When the gas-phase ion-pair formation e⁻ + TaCl4(OCH2CF3) → TaCl4⁺ + OCH2CF3⁻ + e⁻ is calculated with r2SCAN-D4//ωB97X-D3(BJ) (remark: not checked against measurements), the thermochemical threshold at 0 K is 8.65 eV.
When the Co(CO)₂⁻ + SiH₃ channel of dissociative attachment to Co(SiH₃)(CO)₂ in the gas phase is calculated with PBE0-D3(BJ)//ωB97X-D3(BJ) (remark: not checked against measurements; a ground state's spin is unsure), the thermochemical threshold at 0 K is 1.04 eV.
When the gas-phase electron-impact dissociative ionization e + Pd(CO)₃ → Pd(CO)₂⁺ + CO + 2e is calculated with PBE0-D3(BJ)//ωB97X-D3(BJ) (remark: not checked against measurements), the thermochemical threshold at 0 K is 9.22 eV.
When the gas-phase electron-impact dissociative ionization e + SiH₃SiH → SiH⁺ + SiH₃ + 2e is calculated with r2SCAN-D4//ωB97X-D3(BJ) (remark: not checked against measurements), the thermochemical threshold at 0 K is 10.68 eV.
We ran ωB97M-V//ωB97X-D3(BJ) on the electron-attachment-induced cleavage of vapor-phase WO₂H into neutral WO₂ and the atomic hydrogen anion (remark: not checked against measurements; spin-contaminated) and found that its thermochemical threshold at 0 K is 2.56 eV.
We ran B2GP-PLYP-D3(BJ)//ωB97X-D3(BJ) on the gas-phase ion-pair formation e⁻ + GeCl4(py) → GeCl4⁻ + pyridine⁺ + e⁻ (py: pyridine) (remark: not checked against measurements) and found that its thermochemical threshold at 0 K is 7.48 eV.
We ran ωB97M-V//ωB97X-D3(BJ) on the gas-phase dissociative ionization e⁻ + GeH2Et → GeHEt⁺ + H + 2 e⁻ (remark: not checked against measurements) and found that its thermochemical threshold at 0 K is 10.47 eV.
When the gas-phase ion-pair formation e⁻ + GeCl2(NCMe) → GeCl2⁻ + MeCN⁺ + e⁻ (NCMe: acetonitrile) is calculated with ωB97M-V//ωB97X-D3(BJ) (remark: not checked against measurements), the thermochemical threshold at 0 K is 10.92 eV.
When the gas-phase dissociative electron attachment e⁻ + MoCl4(OMe) → MoCl4⁻ + OCH3 is calculated with ωB97M-V//ωB97X-D3(BJ) (remark: not checked against measurements), the thermochemical threshold at 0 K is -0.81 eV.
We ran ωB97M-V//ωB97X-D3(BJ) on the gas-phase dissociative ionization e⁻ + HfCl3(acac) → HfCl3 + acac⁺ (rearranged) + 2 e⁻ (acac: acetylacetonato) (remark: not checked against measurements) and found that its thermochemical threshold at 0 K is 13.87 eV.
We ran PBE0-D3(BJ)//ωB97X-D3(BJ) on the gas-phase dissociative electron attachment e⁻ + Co(CO)(NO)(CNMe) → Co(CO)(NO)⁻ + CNMe (CNMe: methyl isocyanide) (remark: not checked against measurements) and found that its thermochemical threshold at 0 K is 0.11 eV.
When the gas-phase dissociative ionization e⁻ + HfH2Cl → HfHCl + H⁺ + 2 e⁻ is calculated with ωB97M-V//ωB97X-D3(BJ) (remark: not checked against measurements; spin-contaminated), the thermochemical threshold at 0 K is 16.55 eV.
We ran CCSD(T)//ωB97X-D3(BJ) on the gas-phase dissociative electron attachment e⁻ + NEtMe2 → (CH3)2NCHCH3 + H⁻ (parent molecule: ethyldimethylamine) (remark: not checked against measurements) and found that its thermochemical threshold at 0 K is 3.18 eV.
We ran r2SCAN-D4//ωB97X-D3(BJ) on the gas-phase ion-pair formation e⁻ + SiCl4(NHMe2) → SiCl3(NHMe2)⁺ + Cl⁻ + e⁻ (remark: not checked against measurements) and found that its thermochemical threshold at 0 K is 5.62 eV.
When the gas-phase ion-pair formation e⁻ + Nb(O)Me3 → Nb(O)Me2⁺ + CH3⁻ + e⁻ is calculated with CCSD(T)//ωB97X-D3(BJ) (remark: not checked against measurements; some of this molecule's thresholds have a large triples correction), the thermochemical threshold at 0 K is 10.40 eV.
We ran B2GP-PLYP-D3(BJ)//ωB97X-D3(BJ) on the gas-phase dissociative electron attachment e⁻ + HfCp2Cl → HfCpCl⁻ + Cp (remark: not checked against measurements) and found that its thermochemical threshold at 0 K is 4.03 eV.